Crystal & Symmetry & Case & Functional & Remark & net magnetization [μB per atom] \\
\hline
tetragonal BaCdMnZn$_2$As$_2$O$_2$ & I4mm, tetragonal & on the lattice of BaSrMnZn2As2O2 & DFT (PBEsol) & - & 0.51 \\
cubic ErOH & F$\bar{4}$3m, cubic & - & DFT (PBEsol) & - & 1.00 \\
MnNiSe2O8 & P-3m1 & - & HSE12s & not the ground state & 0.58 \\
orthorhombic TiCo$_3$Ni$_5$ & Imm2, orthorhombic & - & OFR2 & - & 0.66 \\
SrCuCrS3 & P21/m & spins 90° spiral & hybrid DFT (HSE06) & - & 0.00 \\
Ag3ReF7 & Cm & - & hybrid DFT (HSE06) & - & 0.27 \\
monoclinic Ti$_2$MnPt$_2$CoAl$_2$ & C2, monoclinic & - & hybrid DFT (HSE06) & not the ground state & 0.25 \\
GeNi6Ga & P4/mmm & - & hybrid DFT (HSE06) & - & 0.38 \\